- acid-assisted hydrolytic rupture of the Si–F bond in SiH(SiH₃)₂–F (a cluster mimicking halogen-etched silicon) by the H₃O⁺ ion in aqueous media, 3 further explicit waters, etchant at 1 mol/L, associative path: r2SCAN-D4/SMD//B3LYP-D4 (remark: this method missed its lab check; probably too high, as the hydronium must stay beside the bond) overall free-energy barrier ΔG‡ (25 °C, largest climb from the reactants or any earlier minimum) 84.8 kJ/mol, per-bond log10 TST rate (rate in s⁻¹) for 1 M etchant at T = 25 °C -2.1
- monoclinic ZrO2 [P21/c], As on Zr's site, charge -2, spin 1/2, about C1 symmetry, nucleus: O with 3 Zr at 2.05 to 2.16 Å, 2.42 Å from the atom with the most spin: HSE06 (remark: this charge is never the stable one; the sign means little, as η is near 1) electric quadrupole interaction constant eQV_zz/h of O-17 0.72 MHz, quadrupolar asymmetry parameter ηQ 0.96
- clean copper (111) surface, isopropoxodimethylaluminium adsorbed, 0.88 nm² cell: r2SCAN+rVV10 Δμz of the cell on adsorption, with z along the outward normal and positive meaning positive end outward 0.33 e Å, Δφ on adsorption -0.67 eV, shift in the adsorption energy due to zero-point vibrations -0.03 eV, harmonic adsorption entropy at 250 °C and 1 bar -195 J/(mol K)
- NiW₂B₂ [Immm], r2SCAN structure, axes a < b < c: r²SCAN areal ballistic conductance for transport normal to the (001) plane 0.428 ×10¹⁵ S/m², areal ballistic conductance for transport normal to the (100) plane 0.431 ×10¹⁵ S/m², areal ballistic conductance for transport normal to the (010) plane 0.424 ×10¹⁵ S/m², areal ballistic conductance for transport normal to the (110) plane 0.436 ×10¹⁵ S/m², areal ballistic conductance for transport normal to the (101) plane 0.430 ×10¹⁵ S/m², areal ballistic conductance for transport normal to the (011) plane 0.424 ×10¹⁵ S/m²
- O at an interstitial site in low-density amorphous InGaZnO₄, ρ = 4.75 g cm⁻³, at a site where it rests at charge 0 as a peroxide ion, with O bonded to In at 2.17 Å, In at 2.25 Å, and O bonded to Zn at 2.09 Å, In at 2.16 Å: HISS (remark: a learned potential made the glass; not checked against measurements, and a related check on crystals missed; a single hole may be bound too weakly; one site in one model; includes a lasting rearrangement of the glass) effective U parameter (correlation energy) -1.28 eV
- zinc-blende SiC, gadolinium-for-carbon substitution (Gd_{C}), charge +3, Gd relaxed off the site, no free-carrier scattering, 1e20 defects/cm³: r2SCAN + T-matrix and Boltzmann transport (remark: this method missed its lab check on dopants that give free carriers) mode-averaged phonon scattering rate at 2 THz due solely to defect-induced mass disorder 2.6 ns⁻¹, mode-averaged phonon scattering rate at 3 THz due solely to defect-induced mass disorder 27 ns⁻¹, mode-averaged phonon scattering rate at 4 THz due solely to defect-induced mass disorder 350 ns⁻¹, mode-averaged phonon scattering rate at 6 THz due solely to defect-induced mass disorder 180 ns⁻¹, mode-averaged phonon scattering rate at 8 THz due solely to defect-induced mass disorder 71 ns⁻¹, mode-averaged phonon scattering rate at 12 THz due solely to defect-induced mass disorder 77 ns⁻¹
- GaAs [F-43m], under a constant hydrostatic pressure of 4 GPa, in tension along [111], other stresses relaxed, stress and strain counted from the hydrostatic state: r²SCAN enthalpy per atom at 1% tensile strain relative to zero strain 1.0 meV atom⁻¹, enthalpy per atom at 2.5% tensile strain relative to zero strain 6.5 meV atom⁻¹, enthalpy per atom at 5% tensile strain relative to zero strain 25.4 meV atom⁻¹, enthalpy per atom at 7.5% tensile strain relative to zero strain 55.4 meV atom⁻¹, enthalpy per atom at 10% tensile strain relative to zero strain 94.9 meV atom⁻¹, enthalpy per atom at 12.5% tensile strain relative to zero strain 142.6 meV atom⁻¹
- 3.12 cat.% Si-doped tetragonal Hf₀.₅Zr₀.₅O₂ (P42/nmc) with 3.12% uncompensated O vacancies per O site, stress-free, one quasi-random Zr16Hf15SiO62 cell: r2SCAN+rVV10 density (ρ) 8.113 g cm⁻³, effective polar phonon frequency 209 cm-1
- gas-phase ligand exchange WH2Cp2 + Al(CH3)3 → WH(CH3)Cp2 + AlH(CH3)2: ωB97X-D3(BJ) reaction entropy ΔSr (298 K, 1 bar) -0.5 J/(mol K), ZPE contribution to the enthalpy of reaction 1.3 kJ/mol
- Pt [Fm-3m], Hf_Pt at the ISF on the (111) plane: RPBE on r2SCAN geometries (remark: not checked against measurements) E_seg at the site nearest the fault plane, negative for binding -0.116 eV, minimum segregation energy among sites near the fault, negative if attractive -0.116 eV
- AlCo [Pm-3m], free-standing (111) nanofilm (thickness 3.02 nm), 37 atomic layers, both faces Al-terminated, 300 K, current along [10-1], by projection on atomic spheres: PBEsol G_layer/G_total (ballistic, layer 7 from the top, Al) 0.2 %, G_layer/G_total (ballistic, layer 8 from the top, Co) 4.3 %, G_layer/G_total (ballistic, layer 9 from the top, Al) 0.2 %, G_layer/G_total (ballistic, layer 10 from the top, Co) 4.1 %, G_layer/G_total (ballistic, layer 11 from the top, Al) 0.2 %, G_layer/G_total (ballistic, layer 12 from the top, Co) 4.4 %
- amorphous In-Ga-O with In:Ga = 1:2, O atom (bonded to 1 In and 2 Ga; 3.35 Å from the defect) at an O vacancy holding two H (charge +2; as one H on metal and a hydroxyl; the missing O was bonded to 1 In and 2 Ga; nearest metals Ga at 1.8 Å, In at 2.1 Å, Ga at 2.2 Å, In at 3.3 Å and Ga at 3.6 Å): r²SCAN (remark: such values missed their lab check; a learned potential made the glass; the structure isn't a minimum in HSE06) ¹⁷O quadrupole coupling constant (C_Q) 4.58 MHz, ηQ 0.74
- isolated neutral Sc–Lu diatomic system, lowest electronic state found, spin-unrestricted: scalar-relativistic MP2 (remark: unlike r2SCAN's) number of spin-up minus spin-down electrons with the atoms 1.1 Å apart 0.00, number of spin-up minus spin-down electrons with the atoms 1.6 Å apart 0.00, number of spin-up minus spin-down electrons with the atoms 1.8 Å apart 0.00, number of spin-up minus spin-down electrons with the atoms 2 Å apart 0.00, number of spin-up minus spin-down electrons with the atoms 2.2 Å apart 0.00
- H-terminated Si(100)-(2×1), one H per surface dimer atom, reaction Si-H* + MoO2Cl2 → Si-MoO2Cl* + HCl at a full inhibitor layer of butylphosphonic acid (bound by BuPO3H2 + H* → PC4H10O3* + H2; 5.1 per nm²), 1.18 nm² cell, gas at 10 Pa: transition-state theory on HSE06-D3(BJ)//r2SCAN+rVV10 (remark: not checked against measurements; from a constrained structure, not a true saddle; other bonds change too; the final products' energy is unknown; with estimated vibrations) log10 of the site-normalized net reaction rate in s⁻¹ at 250 °C, with competing channels neglected -37.9, log10 of the site-normalized net reaction rate in s⁻¹ at 400 °C, with competing channels neglected -29.4, log10 of the site-normalized net reaction rate in s⁻¹ at 550 °C, with competing channels neglected -23.9
- gaseous SiH2(NMe3), name: dihydrido(trimethylamine)silicon: ωB97M-V//ωB97X-D3(BJ) (remark: not checked against measurements; the ion is at best metastable) vertical detachment energy (VDE) of the anion as a loosely bound fragment complex 1.11 eV
- O vacancy near the amorphous HfO₂/amorphous InGaZnO₄ interface, 1.0 Å into the amorphous InGaZnO4 from interface 1, total charge +1, reaction: H in the O vacancy → the vacancy + H on a nearby anion: HISS + transition-state theory with a kT/h prefactor (remark: one path at one site in one model; may include a change elsewhere in the stack; the products have a lower arrangement; not checked against measurements) decadic logarithm of the ZPVE-corrected rate constant of the reverse reaction in s⁻¹ at 125 °C 2.2, decadic logarithm of the ZPVE-corrected rate constant of the reverse reaction in s⁻¹ at 400 °C 6.8
- In-Ga-Zn oxide (amorphous, 4:1:1 metal atomic ratio), In atom (bonded to 5 O; 3.85 Å from the defect) at an O vacancy (charge +2; the missing O was bonded to 3 In and 1 Ga; nearest metals Ga at 2.1 Å, In at 2.5 Å, In at 2.5 Å, In at 2.6 Å and Zn at 2.8 Å): LAK on r2SCAN geometries (remark: such values missed their lab check, which had only other elements; a learned potential made the glass; the sign means little, as η is near 1) ¹¹⁵In NMR quadrupolar coupling parameter C_Q -370 MHz
- CCC(C)O adsorbed on the Mo (321) facet: r2SCAN+rVV10//rev-vdW-DF2 (remark: the same calculation in rev-vdW-DF2 missed its lab check) ΔE_form with CH₄, H₂O and H₂ gases as the energy reference 4.12 eV
- CH₃N(CH₂)CH₂/RhAl(110) with mixed Al/Rh termination: rev-vdW-DF2 d(C_ads–Rh_surf), shortest 2.15 Å, d(N_ads–Al_surf), shortest 2.01 Å, r_max(C–N), adsorbate-internal bonds 1.50 Å
- gaseous ReF4: ωB97M(2)//PBE0-D3(BJ) broken-symmetry (BS) doublet energy referenced to the quartet 18.5 kJ/mol
- amorphous In-Ga-Zn oxide (In:Ga:Zn = 1:2:1), O atom (bonded to 3 In and 1 Ga at 1.89 to 2.47 Å), defect-free, quenched sample 4: LAK on r2SCAN geometries (remark: such values missed their lab check; a learned potential made the glass; the sign means little, as η is near 1) ¹⁷O quadrupole coupling constant (C_Q) -2.77 MHz
- an isolated pair of neutral Ni and Nb atoms, lowest electronic state found, head-on collision, by centre-of-mass energy: scalar-relativistic MP2 (remark: not checked against measurements; far from CCSD(T), as second order isn't enough) distance of closest approach at 1 eV 1.547 Å, distance of closest approach at 3 eV 1.490 Å, distance of closest approach at 10 eV 1.377 Å, distance of closest approach at 30 eV 1.224 Å
- clean (001) surface of C54-type TiSi₂, MoCl5 adsorbed on a full inhibitor layer of aniline (bound by aniline → C6H6N* + H*; 4.5 per nm²), less one molecule per cell,, 1.57 nm² cell, gas at 10 Pa: transition-state theory on rev-vdW-DF2//r2SCAN+rVV10 (remark: not checked against measurements; the slab has a lower form; with estimated vibrations) log10 θ_mol,eq (fractional, non-reactive) at 400 °C -1.8
- gaseous tantalum pentafluoride (TaF5), Ta atom (bonded to 5 F), isolated molecule: HSE06 ΔSCF on r2SCAN+rVV10 geometries (remark: its lab check passed, but lacked some of these elements; its calibration, in a metal, may not carry over; less sure for a transition metal in a compound) binding energy Eb of the tantalum 4f7/2 level with respect to the vacuum level on a scale anchored to one measured peak 36.14 eV
- the reaction CH3C(O)O* → CH2C(O)O* + H* on Ni(111): optB88-vdW//rev-vdW-DF2 (remark: the same calculation in rev-vdW-DF2 missed its lab check) ETS − EIS, with the adsorbed reactant as initial state 1.32 eV
- polar o-phase (Pca21) Hf₀.₂₅Zr₀.₇₅O₂ containing uncompensated O vacancies at a site concentration of 3.12%, stress-free, one quasi-random Zr24Hf8O62 cell: r²SCAN (remark: not checked against measurements) unit-cell parameter a 5.273 Å, b 5.063 Å, unit-cell dimension along the c axis 5.070 Å
- Ti_6 supported on bare W₂N(001) with the tetragonal β-Mo₂N structure: PBEsol (remark: the surface is metastable, as it has a lower form; the same calculation in r2SCAN+rVV10 missed its lab check; reactions weren't searched for, so a lower one may exist) energy of the surface-bond-breaking configuration relative to the lowest-energy intact configuration -1.29 eV
- dissociation step [In(C₂O₄)(H₂O)₄]⁺ = [In(C₂O₄)(OH)(H₂O)₃] + H⁺ (aqueous), ligand, in any protonation state: oxalate: r2SCAN-D4/SMD//B3LYP-D4 with 12 explicit outer waters (remark: the same calculation in ωB97M-V/SMD missed its lab check; the method's mean absolute error on like measurements is 2.6 log units; a structure keeps a stray imaginary mode) dissociation constant (pKa, 25 °C) 4.0
- polar Pca2₁ phase of HfO₂ with 6.25 cat.% Y and compensating vacancies on 1.56% of O sites, (001) film at 0% biaxial strain, one quasi-random Hf30Y2O63 cell, single domain, axis 1 the long one and 3 along the polarization as counted from fluorite: r²SCAN (remark: not checked against measurements) elastic tensor component C44 90 GPa, elastic tensor component C55 81 GPa, elastic tensor component C66 121 GPa
- Gd-doped, O-deficient tetragonal Hf₀.₅Zr₀.₅O₂ (P42/nmc) with Gd on 6.25% of cation sites and compensating vacancies on 1.56% of O sites, clamped to the polar phase's (001) plane at -2% biaxial strain, in its own lowest orientation, one quasi-random Hf15Zr15Gd2O63 cell: HSE06 on r2SCAN+rVV10 geometries (remark: the same calculation in r2SCAN+rVV10 missed its lab check) relative energy with respect to the ferroelectric Pca2_1 film 7.7 meV per formula unit
- clean ruthenium (0001) surface, reaction [C6H6N]* + Ru(PhEt)(Et-chd) → [C6H6N]Ru(PhEt)* + Et-chd (Ru(PhEt)(Et-chd) = (1-ethyl-1,4-cyclohexadiene)(ethylbenzene)ruthenium) at a full inhibitor layer of aniline (bound by aniline → C6H6N* + ½ H2; 1.9 per nm²), 1.57 nm² cell, gas at 10 Pa: transition-state theory on rev-vdW-DF2//r2SCAN+rVV10 (remark: not checked against measurements; from a constrained structure, not a true saddle; the true top may be higher; with estimated vibrations) kB T² d ln k/dT for the reaction from the adsorbed state at 250 °C 1.57 eV, log10 of the rate constant from the adsorbed state in s⁻¹ at 250 °C -0.1, log10 of the reaction probability at 250 °C -11.2
- amorphous In-Ga oxide (In:Ga = 3:1), In atom (bonded to 5 O; to 6 O without the defect; 2.57 Å from the defect) at an O vacancy (charge +2; the missing O was bonded to 4 In; nearest metals In at 2.4 Å, In at 2.5 Å, In at 2.6 Å, In at 3.1 Å and In at 3.2 Å): LAK on r2SCAN geometries (remark: such values missed their lab check, which had only other elements; a learned potential made the glass; includes a lasting rearrangement of the glass) ¹¹⁵In NMR quadrupolar coupling parameter C_Q -195 MHz